Calculated properties

the gas-phase dissociative electron attachment e⁻ + Ni(MeCp)2 → Ni(MeCp)⁻ + MeCp
functional: ωB97M-V//ωB97X-D3(BJ)
remark: not checked against measurements; a ground state's spin is unsure
reaction threshold energy from thermochemistry at 0 K: 2.80 eV

appearance of Cl⁺ from gaseous ZrCl2(OH)2 under electron impact (co-products: ZrCl(OH)2 + 2 e⁻)
functional: B2GP-PLYP-D3(BJ)//ωB97X-D3(BJ)
remark: not checked against measurements
reaction threshold energy from thermochemistry at 0 K: 17.96 eV

the gas-phase dissociative electron attachment e⁻ + TiOBr → TiBr⁻ + O
functional: PBE0-D3(BJ)//ωB97X-D3(BJ)
remark: not checked against measurements
reaction threshold energy from thermochemistry at 0 K: 5.74 eV

gas-phase electron–IrF2Cl2 collision process yielding the IrF2Cl⁺ fragment ion, a neutral Cl atom and 2 free electrons
functional: B2GP-PLYP-D3(BJ)//ωB97X-D3(BJ)
remark: not checked against measurements; a ground state's spin is unsure
reaction threshold energy from thermochemistry at 0 K: 12.86 eV

the gas-phase dissociative electron attachment e⁻ + RuCl3(NH2) → RuCl2(NH2) + Cl⁻
functional: B2GP-PLYP-D3(BJ)//ωB97X-D3(BJ)
remark: not checked against measurements
reaction threshold energy from thermochemistry at 0 K: -0.72 eV

the gas-phase dissociative ionization e⁻ + AlH3(py) → AlH3⁺ + pyridine + 2 e⁻, py: pyridine
functional: CCSD(T)//ωB97X-D3(BJ)
remark: not checked against measurements
reaction threshold energy from thermochemistry at 0 K: 11.74 eV

RuH(PF3)⁺ + PF3 + 2e⁻ channel in electron ionization of gas-phase RuH(PF3)2
functional: ωB97M-V//ωB97X-D3(BJ)
remark: not checked against measurements
reaction threshold energy from thermochemistry at 0 K: 9.25 eV

gas-phase electron–SiCl3(O2CH) collision process yielding the SiCl2(O2CH)⁺ fragment ion, a neutral Cl atom and 2 free electrons
functional: CCSD(T)//ωB97X-D3(BJ)
remark: not checked against measurements
reaction threshold energy from thermochemistry at 0 K: 11.43 eV

the gas-phase dissociative electron attachment e⁻ + PtCl3 → PtCl2⁻ + Cl
functional: B2GP-PLYP-D3(BJ)//ωB97X-D3(BJ)
remark: not checked against measurements
reaction threshold energy from thermochemistry at 0 K: -1.67 eV

dissociative attachment of a free electron to CHClI (gas phase, products CClI⁻ and H)
functional: CCSD(T)//ωB97X-D3(BJ)
remark: not checked against measurements
reaction threshold energy from thermochemistry at 0 K: 1.78 eV

gas-phase ion-pair formation e⁻ + PdCp(allyl) → PdCp⁺ + allyl⁻ + e⁻
functional: B2GP-PLYP-D3(BJ)//ωB97X-D3(BJ)
remark: not checked against measurements
reaction threshold energy from thermochemistry at 0 K: 9.64 eV

gas-phase DEA pathway of NbO(OH) with NbO⁻ as the ionic fragment and OH as the neutral fragment
functional: PBE0-D3(BJ)//ωB97X-D3(BJ)
remark: not checked against measurements
reaction threshold energy from thermochemistry at 0 K: 3.57 eV

the gas-phase dissociative ionization e⁻ + Pt(C2H4)(CO)3 → Pt(C2H4)(CO)2 + CO⁺ + 2 e⁻
functional: ωB97M-V//ωB97X-D3(BJ)
remark: not checked against measurements
reaction threshold energy from thermochemistry at 0 K: 14.34 eV

gas-phase dissociative ionization e⁻ + Ni(C2Me2)(CO)3 → Ni(CO)3⁺ + MeC≡CMe + 2 e⁻, C2Me2: 2-butyne
functional: B2GP-PLYP-D3(BJ)//ωB97X-D3(BJ)
remark: not checked against measurements; the double hybrid and the other functionals disagree
reaction threshold energy from thermochemistry at 0 K: 10.61 eV

the gas-phase dissociative ionization e⁻ + RuO2F → RuOF + O⁺ + 2 e⁻
functional: B2GP-PLYP-D3(BJ)//ωB97X-D3(BJ)
remark: not checked against measurements; a ground state's spin is unsure; spin-contaminated
reaction threshold energy from thermochemistry at 0 K: 18.72 eV

gas-phase dissociative electron attachment e⁻ + SiH3(StBu) → SiH3 + StBu⁻
functional: r2SCAN-D4//ωB97X-D3(BJ)
remark: not checked against measurements
reaction threshold energy from thermochemistry at 0 K: 1.46 eV